HSE gives BaSrLaAlO5 (Pbcm) a calculated minimum direct energy gap of 5.49 eV, a theoretical density of 5.81 g/cm^3 and a decomposition energy (negative if stable) of -10 meV/atom.
r2SCAN, against HSE06's band edges predicts that Si_V in AlV3O9 (C2/c) has a classical energy barrier to non-radiative capture at the defect of 0.56 eV and a peak position of the acceptor luminescence band of 1.32 eV.
HSE predicts that YBi3O6 (P21) has a calculated minimum direct energy gap of 3.21 eV.
r²SCAN predicts that TaMnCu6 (Fm-3m) has a modulus of rigidity (G) of 43 GPa and a Young modulus of 118 GPa.
r²SCAN gives YbAgSn (P-6m2) a theoretical density of 9.30 g/cm^3, a decomposition energy (negative if stable) of -54 meV/atom, a cohesive energy of 3.30 eV/atom and a N(E_F) of 0.82 per eV per atom.
r²SCAN predicts that cubic Laves phase LaNi2(210) surface (NSP calculation) has a surface energy of 1.13 J/m².
r2SCAN+rVV10 predicts that KInGe4Se6S4 (C2221) has a V/N of 29.2 Å3/atom.
r²SCAN gives Mg6PdO8 (Fm-3m) an E_f of -2.53 eV/atom.
r2SCAN+U, scaled to measurement predicts that Ag4Zn2Br3Cl5 (P-43m) has an E_em(Mn²⁺) from r²SCAN+U of 2.47 eV.
GGA-PBEsol predicts that W3ReGa2C (Fd-3m) has a B_0 of 291 GPa.
r²SCAN predicts that Sr3B2N4 (I4/mmm) has a magnetic moment of 0.00 μB/atom.
r2SCAN+rVV10 predicts that BaYCuTe3 (Cmcm) has a modulus of rigidity (G) of 21 GPa and a Young modulus of 55 GPa.
r²SCAN predicts that La2HfRuO6(001) surface (P21/c) has a surface energy of 1.42 J/m².
r2SCAN+D4 gives the (0001) surface of SbS (P-3m1) an E_vac − E_F of 5.02 eV.
r2SCAN+rVV10 predicts that neutral v_Ag in Cs12Ag5BiCuTa5Te20Se4 (F222) (Ag-rich conditions) has an energy of formation of 1.27 eV.
r²SCAN predicts that Ca2MnN2 (C2/m) has a theoretical density of 3.48 g/cm^3, a decomposition energy (negative if stable) of 25 meV/atom and a cohesive energy of 4.34 eV/atom.
r2SCAN+rVV10 gives LiHg33Ga3Se36 (P31m) a theoretical density of 7.70 g/cm^3, a decomposition energy (negative if stable) of 64 meV/atom, a cohesive energy of 2.07 eV/atom and a N(E_F) of 0.17 per eV per atom.
r²SCAN predicts that fct iron platinum(101) surface has a surface energy of 1.85 J/m².
r²SCAN gives Sm4IrTl(100) surface (F-43m) a surface energy of 1.12 J/m².
r2SCAN+rVV10 predicts that Th3HfO8 (Pm-3m) has a theoretical density of 10.23 g/cm^3, a decomposition energy (negative if stable) of 104 meV/atom and a cohesive energy of 8.09 eV/atom.
HSEsol gives Ba7Bi8TeCl40 (P2) (NSP calculation) a calculated band gap of 2.08 eV.
r²SCAN gives NiAg27Al4 (Pm-3m) a theoretical density of 9.53 g/cm^3, a decomposition energy (negative if stable) of 85 meV/atom, a cohesive energy of 3.01 eV/atom and a N(E_F) of 0.32 per eV per atom.
r²SCAN predicts that Ga2Se5 (C2/m) has an energy of the lowest opposite-spin conduction state above the conduction band minimum of 0.00 eV, a splitting between the lowest and next conduction bands at the conduction band minimum of 0.77 eV, a minimum splitting between the top two valence bands near the VBM of 0.33 eV, a hole effective mass in the lightest direction of 0.50 mₑ, a hole effective mass in the heaviest direction of 2.90 mₑ and an energy separation between the VBM and the opposite-spin valence band edge of 0.00 eV.
HSE predicts that Ca2MgMoO6 (R3) has a calculated minimum direct energy gap of 3.93 eV and a calculated band gap including spin-orbit coupling of 3.92 eV.
r²SCAN predicts that TlBa6Sr6(O2)13(1-12) surface (P-1) (remark: may be polar) has a surface energy of 0.52 J/m².
r²SCAN predicts that Mo4TlB4 (Immm) has an E_f of -0.36 eV/atom.
r²SCAN gives AgInSnSeS3(211) surface (Ima2) a surface energy of 0.41 J/m².
r²SCAN predicts that Mn2NiAl (F-43m) has a modulus of rigidity (G) of 48 GPa and a Young modulus of 126 GPa.
r²SCAN gives Pd3Pb3Bi4(001) surface (Fmmm) (slab: large) a r2SCAN-calculated adsorption energy E_ads for CO of -1.06 eV.
r2SCAN+rVV10 gives the (110) surface of Cs3BAs2 (C2/c) a surface energy of 0.27 J/m².
r²SCAN gives a dilute Cu solute in Hf3ZrC4 (Pm-3m) a ΔH_sol(Cu) of 2.46 eV, a copper solution energy E_sol at saturation of 2.48 eV, a V(cell with one Cu solute) − V(pristine cell) of 10.0 Å^3 and a heat of solution at saturation minus that from the element of 0.03 eV.
r2SCAN+rVV10 predicts that BaThSbS (P4/nmm) has a modulus of rigidity (G) of 33 GPa and a Young modulus of 85 GPa.